Calculated properties

Formula  Space group  System  Theory  Remark  Result
In$_{4}$As$_{3}$Sb  R3m, rhombohedral  -  optPBE-vdW  -  lowest optical-branch frequency at the BZ center (negative for an imaginary mode) 28.14 cm^-1
B$_{4}$N$_{2}$PAs  Pmm2, orthorhombic  -  r2SCAN+rVV10  doubtful: the gap is so narrow that the bands may be inverted  reciprocal of the direction-averaged inverse hole effective mass 0.263 m0
CaLaPd  I4mm, tetragonal  -  r²SCAN  -  bulk resistivity at room temperature 49 uOhm cm
PdTe$_{2}$Se$_{3}$  Pm, monoclinic  -  r²SCAN  -  density 6.463 g/cm^3; ⟨d$_{NN}$⟩ 2.603 Å; a 4.944 Å; lattice parameter b 3.954 Å; lattice parameter c 7.869 Å; β (conventional cell) 91.03 degrees
BaMg3Te4  P63/mmc  -  BEEF-vdW  -  enthalpy of formation -1.0 eV atom⁻¹
InAlPAs  P$\bar{4}$m2, tetragonal  -  HSE06  -  calculated bandgap 1.9 eV
TiCoAl  I4mm, tetragonal  -  HISS  -  lowest optical-branch frequency at the BZ center (negative for an imaginary mode) 199.6 cm^-1
LaPdCuGa  R3m  -  r²SCAN  -  density 7.755 g/cm^3; ⟨d$_{NN}$⟩ 2.661 Å; a 4.344 Å; lattice parameter c 14.88 Å; average nearest-neighbor distance at the 7-coordinate Pd site 2.702 Å
TaAu  Cmme, orthorhombic  -  LAK  -  enthalpy of formation -0.1 eV atom⁻¹
ZrWSe$_{2}$Te$_{2}$  P$\bar{6}$m2, hexagonal  -  SOGGA  -  electronic DOS in a window of about ±0.2 eV centered on the Fermi energy 0.708 states/eV per atom
B5P2AsBi2  C2  at 10 GPa  r²SCAN  without LO-TO splitting  highest optical phonon frequency at Γ 803 cm^-1
KNaMg$_{2}$As$_{2}$  P4mm, tetragonal  -  PET-OMAD-S (machine-learned potential)  -  V/N 25 Å3/atom
Mg$_{3}$ZnIn$_{2}$  P4/mmm, tetragonal  -  optB88-vdW  -  electronic DOS in a window of about ±0.2 eV centered on the Fermi energy 0.397 states/eV per atom
Ag$_{3}$Au$_{5}$  Amm2, orthorhombic  -  EAM (force field)  -  V/N 17 Å3/atom
Li5H4F  C2/m  -  r²SCAN  -  density 1.190 g/cm^3; ⟨d$_{NN}$⟩ 1.994 Å; a 9.413 Å; lattice parameter b 2.831 Å; lattice parameter c 6.951 Å; β (conventional cell) 119.6 degrees
Ru$_{3}$Ir  Pmm2, orthorhombic  on the lattice of Ru3Ni  HISS  -  calculated bandgap 0.0 eV
Mg$_{2}$B$_{3}$  C2/m, monoclinic  -  MS1  -  V/N 14 Å3/atom
HfGe$_{3}$S$_{2}$Se$_{6}$  Pm, monoclinic  -  optB88-vdW  without LO-TO splitting  highest optical phonon frequency at Γ 308 cm^-1
MoNi$_{2}$Zn  P4/mmm, tetragonal  -  rMS-RPBEl  -  enthalpy of formation -0.1 eV atom⁻¹
Be2Al2Si2P5N  P1  -1.2% uniaxial strain along [100]  PBEsol  doubtful  static dielectric constant ε$_{0}$ 13
SrLa$_{3}$Zn$_{2}$  P4/mmm, tetragonal  -  HSE06  -  electronic DOS in a window of about ±0.2 eV centered on the Fermi energy 1.003 states/eV per atom
V2CGe  C2/m  -  SevenNet-0 (machine-learned potential)  doubtful  lowest optical-branch frequency at the BZ center (negative for an imaginary mode) 115.0 cm^-1
ZrMoTi$_{2}$Si$_{4}$  Pm, monoclinic  -  r²SCAN  -  electronic DOS in a window of about ±0.2 eV centered on the Fermi energy 0.539 states/eV per atom
Rh3Cd2Sb  P-3m1  -  r²SCAN  -  lowest optical-branch frequency at the BZ center (negative for an imaginary mode) 82.71 cm^-1